First-principles data

ZnNd2BaS5 [I4/mcm] / PBE / E_form -1.80 eV atom⁻¹
ZnSO4 [I-4] / PBE / theoretical density 2.80 g cm⁻³ / cohesion energy 4.19 eV atom⁻¹ [observed: ZnSO4 (Pnma): cohesive energy = 2389 kJ/mol (atomisation enthalpy at 298 K); ZnSO4 (zinkosite, Pnma): density = 3.883 g/cm³ (298 K)]
SrGe2 [P42/mmc] / r2SCAN / magnetization M 0.00 μB per atom
alpha-TiO / r2SCAN / E_form -2.75 eV atom⁻¹ [observed: formation enthalpy = -542.66 kJ/mol (alpha)]
Cs2ThUSe6 [Fm-3m] / r2SCAN+rVV10 / E_form -1.55 eV atom⁻¹
Ca2PH [R-3m] / r2SCAN+rVV10 / V/N 21.6 Å^3/atom
Ta2S3 [P-31m] / r2SCAN / computed energy gap 0.00 eV
Y2Lu4O9 [C2/m] / r2SCAN+rVV10 / V/N 13.0 Å^3/atom